{"formula": "unimolecular decomposition of Si(SiH3)Cl3(g) to Si(SiH3)Cl2(g) and Cl(g)", "xc": "ωB97M-V//ωB97X-D3(BJ)", "remark": "not checked against measurements", "bond strength (BDE, 0 K) [eV]": 4.65}
{"formula": "Ta(N(CH3)2)2(NH) adsorbed on N-terminated ε-TaN(10-11)", "xc": "rev-vdW-DF2", "remark": "this method missed its lab check", "E_form using solid Ta and CH4, NH3 and H2 gases as references [eV]": -0.96}
{"formula": "the gas-phase reaction Si2H6 + NH3 → SiH2(SiH3)(NH2) + H2", "xc": "r2SCAN-D4//PBE0-D3(BJ)", "remark": "not checked against measurements; the barrier from the reactants' complex may be much higher", "one-step barrier height in enthalpy at 298 K with respect to the free reactants [kJ/mol]": 146.3}
{"formula": "a single Cu adatom on two layers of pseudomorphic Cu on Rh(111)", "xc": "GGA-PBEsol", "remark": "the added element's arrangement is assumed", "nearest-neighbour distance to Cu at the preferred adsorption site [Å]": 2.35, "adatom height at the lowest-energy site, relative to the outermost atom of the clean surface [Å]": 1.74, "Bader charge at the most stable site [e]": -0.02, "absolute value of the Hirshfeld-projected spin moment on the adatom, most stable site [μB]": 0.00, "energy in the hcp hollow less that in the fcc hollow [eV]": 0.017}
{"formula": "YRhGa", "sg": "Pnma, no. 62", "case": "r2SCAN cell and atomic positions, with c > a > b", "xc": "HSE", "resistivity–mean free path product for transport along a, constant-λ approximation [×10⁻¹⁶ Ω m²]": 15.3, "(ρ₀λ)_b, constant mean free path [×10⁻¹⁶ Ω m²]": 9.46, "(ρ₀λ)_c, constant mean free path [×10⁻¹⁶ Ω m²]": 54.7, "resistivity × mean free path (constant MFP, based on direction-averaged conductivity) [×10⁻¹⁶ Ω m²]": 15.8}
{"formula": "gas-phase reaction ZrEt3 → ZrEt2 + Et", "xc": "a collision-limit estimate on ωB97M(2)//PBE0-D3(BJ)", "remark": "not checked against measurements; a ground state's spin is unsure", "upper limit of log10 k∞ (k∞ in s⁻¹) at 200 °C": -12.2, "upper limit of log10 k∞ (k∞ in s⁻¹) at 300 °C": -6.9, "upper limit of log10 k∞ (k∞ in s⁻¹) at 400 °C": -3.2}
{"formula": "SiF3-NHSiH3 + NH3 reaction in water (Si–N bond breaking, silicon nitride cluster model)", "case": "extra explicit waters: 3, etchant: 1 M, mechanism: associative", "xc": "DLPNO-CCSD(T)/CBS//B3LYP-D4 plus ωB97M-V/SMD solvation", "remark": "this method missed its lab check", "G_rel of the reactant complex (RC) at 25 °C, with the infinitely separated reactants set to zero [kJ/mol]": 51.2, "Gibbs free energy of the first intermediate (adduct) relative to the separated reactants at 25 °C [kJ/mol]": -24.9, "relative free energy of the second transition structure (H transfer) at 25 °C, with the sum of the isolated reactants set to zero [kJ/mol]": 11.8, "Gibbs free energy of the second intermediate (adduct) relative to the separated reactants at 25 °C [kJ/mol]": -8.7, "ΔG(isolated reactants → TS3) at 25 °C with the Si-N bond forming in TS3 [kJ/mol]": 24.1, "Gibbs free energy of the third intermediate (adduct) relative to the separated reactants at 25 °C [kJ/mol]": -28.9}
{"formula": "the reaction AlCl3I* → AlCl3* + I* on Al/Sc-terminated Al3Sc(111)", "xc": "r2SCAN+rVV10//rev-vdW-DF2", "remark": "this method puts whole depositions too far uphill", "reaction energy with each species adsorbed separately [eV]": -0.70}
{"formula": "reaction Al(Me-amd)Cl2* → Al(Me-amd)Cl* + Cl* on Al-terminated θ-CuAl2(001)", "case": "Me-amd: N,N'-dimethylacetamidinate", "xc": "optB88-vdW//rev-vdW-DF2", "remark": "this method puts whole depositions too far uphill", "reaction energy with each species adsorbed separately [eV]": -0.06}
{"formula": "Ti2CN", "sg": "I41/amd", "case": "W migration by the vacancy mechanism, an ordered alloy, on Ti's site, paired with a vacancy of Ti", "xc": "r²SCAN", "remark": "not checked against measurements", "impurity–vacancy binding energy (positive if attractive) [eV]": 0.45}
{"formula": "acid-hydrolytic rupture of the Si–N linkage of Si(OH)3-NH2 (a molecular model of silicon nitride) by H3O⁺ in aqueous media", "case": "extra explicit waters: 2, etchant: 1 M, mechanism: associative", "xc": "LC-ωPBE-D3(BJ)/SMD//B3LYP-D4", "remark": "this method missed its lab check; the change with temperature is unreliable; ωB97M-V's Si-N barriers are far below those from measured etch rates", "log10(k_Eyring/s⁻¹) per bond at 80 °C with 1 mol/L etchant": 7.5, "log10(k_Eyring/s⁻¹) per bond at 160 °C with 1 mol/L etchant": 8.6}
{"formula": "Y-substituted wurtzite GaN (8.33% cation-site substitution)", "case": "film orientation (0001), 0% biaxial strain, single quasi-random Ga44Y4N48 supercell, mono-domain", "xc": "r²SCAN", "remark": "not checked against measurements", "elastic stiffness C11 [GPa]": 319, "elastic stiffness C12 [GPa]": 132, "elastic stiffness C13 [GPa]": 106, "elastic stiffness C33 [GPa]": 329, "elastic stiffness C44 [GPa]": 87}
{"formula": "amorphous In-Ga-Zn oxide (In:Ga:Zn = 2:1:2)", "case": "O atom (neighbours In at 2.08 Å (which has 5 O), In at 2.09 Å (5 O), In at 2.18 Å (6 O); 2.96 Å from the defect) at an O vacancy (charge +1; the missing O was bonded to 3 In and 1 Ga; nearest metals Ga at 1.8 Å, In at 2.4 Å, In at 2.4 Å, In at 2.5 Å and Ga at 3.6 Å)", "xc": "HSE06 on r2SCAN geometries", "remark": "a learned potential made the glass; this form is never the stable one in HSE06", "s-orbital spin population in the atom's PAW sphere [electrons]": 0.005, "p component of the local spin magnetization in the PAW sphere [electrons]": 0.039}
{"formula": "a-In–Ga–Zn–O with cation ratio In:Ga:Zn = 1:2:1", "case": "Ga atom (neighbours O at 1.81, 1.85, 1.89 and 1.90 Å; nearest metal Zn at 3.04 Å; 3.02 Å from the defect) at interstitial H (charge +1; as a hydroxyl; nearest metals Zn at 2.3 Å, Ga at 2.5 Å, In at 2.7 Å, Zn at 2.8 Å and Ga at 3.0 Å)", "xc": "r²SCAN", "remark": "such values missed their lab check; a learned potential made the glass; includes a lasting rearrangement of the glass", "quadrupole interaction constant C_Q of the ⁷¹Ga nucleus [MHz]": 22.9, "quadrupolar asymmetry": 0.29}
{"formula": "Ge vacancy (V_Ge) near the interface of a coherent Si0.75Ge0.25 film on Si(001)", "case": "3.4 Å from interface 1 on the Si0.75Ge0.25 side, at a site with 2 Ge and 2 Si nearest neighbours", "xc": "r²SCAN", "remark": "one site in one model; includes a wider rearrangement of the stack; the same calculation in HSE06 missed its lab check", "Fermi level position above the Si0.75Ge0.25 VBM where the stable charge state changes between 0 and -1 [eV]": 0.26, "Fermi level position above the Si0.75Ge0.25 VBM where the stable charge state changes between -1 and -2 [eV]": 0.45}
{"formula": "gaseous SnClBr2", "case": "name: dibromochlorotin", "xc": "B2GP-PLYP-D3(BJ)//ωB97X-D3(BJ)", "remark": "not checked against measurements", "IE_v [eV]": 9.18, "adiabatic ionisation energy [eV]": 8.37, "EA (vertical) [eV]": 3.32, "adiabatic electron affinity [eV]": 4.07, "vertical electron detachment energy of the anion [eV]": 4.46}
{"formula": "dried amorphous SiO2 surface with strained, exposed Si and a free OH density of 1.4 nm⁻²", "case": "surface O atom (bonded to H and Si, and to B of the adsorbate; 0.3 Å below the adsorbate-free surface's top heavy atom) beside intact adsorbed BCl3, surface coverage 0.69 nm⁻²", "xc": "r2SCAN on r2SCAN+rVV10 geometries", "remark": "one small patch, and a learned potential made the glass; the surface is metastable, as it has a lower form; at best metastable, as a reacted form is lower", "ground-state Bader charge of O [e]": -1.52, "Bader charge on O in the core-hole state, including the charge of the hole [e]": -0.95}
{"formula": "bare Cu(111)", "case": "surface Cu atom (bonded to H and 9 Cu, and to Si of the adsorbate; 0.1 Å above the adsorbate-free surface's top heavy atom; one of 2 alike) beside intact adsorbed SiH4, coverage 1.14 per nm²", "xc": "PBEsol ΔSCF on r2SCAN+rVV10 geometries", "remark": "its lab check passed, but had no case like this", "Cu 2p3/2 BE (vs. EF, one-point calibration to experiment) [eV]": 933.35, "binding energy offset of the copper 2p3/2 photoemission peak from the substrate's own peak [eV]": 0.54}
{"formula": "ZrO2 doped with 12.5% Nb (cation-site basis) in the polar orthorhombic Pca2_1 phase, with 3.12% cation vacancies (cation-site basis) as charge compensation", "case": "fully relaxed, one Zr27Nb4O64 SQS, uniform shift-across (SA) switching path through Pbcm, O passing through the cation planes", "xc": "r²SCAN", "remark": "not checked against measurements", "energy barrier for polarization reversal [meV per formula unit]": 144.8, "energy of the switched state referenced to the as-built state, dopants staying on the same sites [meV per formula unit]": 0.7, "c-axis spontaneous polarization, half the polarization change on switching [μC/cm2]": 69.3}
{"formula": "the 180° domain wall on (010) in polar orthorhombic (Pca21) Hf0.625Zr0.375O2", "case": "with the tetragonal pattern kept and the polar layers in register, one random arrangement of 216 sites", "xc": "LDA on r2SCAN+rVV10 geometries", "remark": "not checked against measurements", "areal energy density of the domain wall [mJ/m²]": 415, "mean barrier for the wall to move one step, held flat (with oxygen staying in its cation tetrahedron) [mJ/m²]": 34}
{"formula": "the reaction CH3CH2OH* → CH3CHOH* + H* on Mo(110) precovered with 10.7 F per nm²", "case": "1.12 nm² cell", "xc": "RPBE//rev-vdW-DF2", "remark": "not checked against measurements; the layer rearranges into a higher form than its reference, and a lower one may exist; the layer has a lower arrangement that the search missed", "reaction energy with each species adsorbed separately [eV]": 0.51}
{"formula": "SiMe3(NHSiMe3) adsorbed on Si(100)-(2×1), with one NH2 and one H on each dimer, and every NH2 on the same side of the row", "case": "molecular adsorbate, areal density 0.85 nm⁻²", "xc": "ωB97M-V//r2SCAN+rVV10", "remark": "not checked against measurements", "adsorption energy (negative if bound) [eV]": -0.70}
{"formula": "ZrBr2", "sg": "R-3, no. 148", "xc": "RPBE//rev-vdW-DF2", "remark": "has imaginary modes; open d shells are described poorly without a U; only collinear orders in a small cell were searched", "total magnetic moment per formula unit [μB]": 0.33, "site magnetic moment (max.) [μB]": 0.30}
{"formula": "gaseous CdCl2", "case": "name: cadmium dichloride", "xc": "ωB97M-V//ωB97X-D3(BJ)", "Cd-centred 5s character of the orbital holding the additional electron in the structurally relaxed anion [%]": 58, "Cl-centred 3p character of the orbital holding the additional electron in the structurally relaxed anion [%]": 23, "fraction of the relaxed anion's excess-electron orbital outside the occupied free-atom shells [%]": 16, "r_rms of the extra electron's orbital in the relaxed anion [Å]": 2.2}
{"formula": "O-site Cl in amorphous In-Ga mixed oxide ([In]:[Ga] = 1:5)", "case": "EF = EC, relative to ½Cl2 and ½O2, O site with Ga neighbors at 1.89, 1.93, 2.06 and 2.28 Å in the pristine host", "xc": "r²SCAN", "remark": "a learned potential made the glass; not checked against measurements; one site in one model; in a larger cell the conduction band may take its electrons; includes a lasting rearrangement of the glass", "formation energy in charge state -1 [eV]": 3.43}
{"formula": "bare CaO(100)", "case": "reaction Ca* + 2 Hacac(g) → Ca vacancy holding 2 H + Ca(acac)2(g) at a top Ca atom (originally bonded to 5 O), 1.37 nm² cell", "xc": "ωB97M-V//r2SCAN+rVV10", "remark": "r2SCAN+rVV10 missed its lab check on which materials etch", "ΔE_rxn per atom removed (overall reaction) [eV]": -0.56}
{"formula": "(0001) face of beta-Si3N4 bearing 6.0 NH2 and 6.0 NH species per square nanometre", "case": "O atom (in C4H8O; bonded to C, and to Si of the surface) of reacted butanal (turned into C4H10NO (with NH2 from the slab, on Si)), surface coverage 0.67 nm⁻²", "xc": "r2SCAN on r2SCAN+rVV10 geometries", "remark": "other products may be lower", "ground-state Bader charge of O [e]": -1.40, "Bader charge on O in the core-hole state, including the charge of the hole [e]": -0.80, "Bader electrons gained by the adsorbate upon core-hole creation (overestimates the charge transfer)": 0.30}
{"formula": "a-SiC:H with 42 at.% H (modeled as Si40C44H60)", "case": "one triplet O2 molecule, at the saddle point, passing through a ring of 9 Si and 9 C at one cell's bottleneck, centered 1.66 Å from the nearest atom of the glass before gas insertion, closest approach O to H 1.87 Å", "xc": "r2SCAN+rVV10", "remark": "the glass is a bond-switching model; the search can miss sites where the gas takes an electron or reacts", "highest harmonic normal-mode frequency of the gas species with the glass network fixed [cm⁻¹]": 1410, "2nd highest harmonic vibrational wavenumber of the guest in the rigid glass [cm⁻¹]": 330, "ω_harm of the guest (3rd highest mode, fixed host) [cm⁻¹]": 300, "4th highest harmonic eigenfrequency of the guest with the glass immobilised [cm⁻¹]": 220, "5th highest harmonic eigenfrequency of the guest with the glass immobilised [cm⁻¹]": 180}
{"formula": "T-phase (P42/nmc) HfO2 (110) film with 6 layers of metal ions and vacuum on both sides", "case": "(a, b, c) = (3.6, 3.6, 5.2) Å for indexing, 2:1 F-for-O exchange on both faces, 2 O replaced per face per 26 Å² cell", "xc": "r2SCAN+rVV10", "remark": "not checked against measurements; it may have no barrier to the lower form; only metastable", "layer-averaged bond length for cation layer 1 (layer 1 outermost, both faces averaged) [Å]": 2.086, "layer-averaged bond length for cation layer 2 (layer 1 outermost, both faces averaged) [Å]": 2.128, "layer-averaged bond length for cation layer 3 (layer 1 outermost, both faces averaged) [Å]": 2.144}
{"formula": "β′-MoO3", "xc": "rev-vdW-DF2", "remark": "not checked against measurements", "E_f [eV atom⁻¹]": -2.04, "lab value": "MoO3 (molybdite, Pnma): formation enthalpy = -745.2 kJ/mol (298 K)"}
{"formula": "Si(NH2)3-N(SiH3)2 + H2SO4 reaction in water (Si–N bond breaking, silicon nitride cluster model)", "case": "associative reaction path, 1 M etchant as a preformed complex, 3 added explicit waters", "xc": "ωB97M-V/SMD//B3LYP-D4", "remark": "this method missed its lab check; in ωB97M-V/SMD it lies below a neighboring minimum, so is no barrier from that side", "relative free energy of the second transition structure (H transfer) at 25 °C, with the sum of the isolated reactants set to zero [kJ/mol]": -47.3}
{"formula": "the transition state of the gas-phase reaction SiCl(CH3)3 + Si(OH)3(Si(OH)3) → Si(CH3)3(Si(OH)3) + SiCl(OH)3", "case": "singlet path; second reactant: a molecular model of an oxygen vacancy, which is an Si-Si bond; surface modeled: silica", "xc": "ωB97X-D3(BJ)", "remark": "another of the model's groups binds in the highest saddle, which may lie too low", "breaking Si–Cl bond length [Å]": 3.15, "Mayer bond order (MBO) of the Si–Cl bond being broken": 0.14, "length of the breaking Si–Si bond [Å]": 2.50, "Mayer bond order of the scissile Si–Si bond": 0.52, "silicon–silicon separation in the developing bond [Å]": 2.82, "Mayer BO (Si-Si, forming)": 0.35}